{"formula": "orthorhombic Ca₂SiO₄(010) deposited on tetragonal CuBSe₂(101)", "xc": "r2SCAN+rVV10 with HSE06 band edges", "band offset VBM(Ca₂SiO₄) − VBM(CuBSe₂) [eV]": -3.88, "band offset CBM(Ca₂SiO₄) − CBM(CuBSe₂) [eV]": -0.298}
{"formula": "cubic Cs₂PtCl₆(110) deposited on cubic Lu₂Ti₂O₇(110)", "xc": "r2SCAN+rVV10 with HSE06 band edges", "band offset VBM(Cs₂PtCl₆) − VBM(Lu₂Ti₂O₇) [eV]": -0.700, "band offset CBM(Cs₂PtCl₆) − CBM(Lu₂Ti₂O₇) [eV]": -1.82}
{"formula": "rock-salt MgO(100) deposited on trigonal Hf₂N₂S(0001)", "xc": "r2SCAN+rVV10 with HSE06 band edges", "band offset VBM(MgO) − VBM(Hf₂N₂S) [eV]": -2.19, "band offset CBM(MgO) − CBM(Hf₂N₂S) [eV]": 2.75}
{"formula": "cubic AgCl(111) deposited on tetragonal K₂PdCl₄(100), lattice match 2", "xc": "r2SCAN+rVV10 with HSE06 band edges", "band offset VBM(AgCl) − VBM(K₂PdCl₄) [eV]": 1.78, "band offset CBM(AgCl) − CBM(K₂PdCl₄) [eV]": 1.09}